DFT results

- In2GaAl2N5 (R3m), C substituting for N (next to 3 Ga and 1 In), 1 in 15: PBE (remark: doubtful) net magnetic moment of the simulation cell (spin only) 0.148 μ_B, largest atomic spin magnetic moment 0.027 μ_B
- tetragonal Al2GaInN4 (P-42m, tetragonal), neutral V_{In}, 64-atom cell: r2SCAN net magnetic moment of the simulation cell (spin only) 3 μ_B, largest atomic spin magnetic moment 0.504 μ_B
- tetragonal InN2Sc (P4/mmm, tetragonal), O_{N} (next to 2 In and 4 Sc), 1 in 16: PBEsol (remark: doubtful) net magnetic moment of the simulation cell (spin only) 0.255 μ_B, largest atomic spin magnetic moment 0.024 μ_B
- hexagonal Co3O8Zn2 (P6_3mc, hexagonal), Cu_{Zn} (4-fold site), 1 in 4: WC net magnetic moment of the simulation cell (spin only) 7 μ_B, largest atomic spin magnetic moment 0.626 μ_B
- trigonal As2Ga3InSb2 (P3m1, trigonal), neutral V_{Ga} (site 2 of 3), under +1.6% of biaxial strain in the (0001) plane, 32-atom cell: PW91 (remark: doubtful) net magnetic moment of the simulation cell (spin only) 0.964 μ_B
- monoclinic GeN4Si2 (P2_1/m, monoclinic), S_{N} (site 4 of 4), 1 in 16: PBE+D3(BJ) net magnetic moment of the simulation cell (spin only) 0.996 μ_B, largest atomic spin magnetic moment 0.361 μ_B
- tetragonal O2Si (I-4, tetragonal), B_{Si}, 1 in 12: PBE net magnetic moment of the simulation cell (spin only) 1 μ_B, largest atomic spin magnetic moment 0.231 μ_B
- tetragonal AsMg2RbSe (I-4m2, tetragonal), neutral V_{As}, under -1% of biaxial strain in the (001) plane (on the ordered crystal's own axes), 25-atom cell: AM05 (remark: doubtful) net magnetic moment of the simulation cell (spin only) 0.309 μ_B, largest atomic spin magnetic moment 0.014 μ_B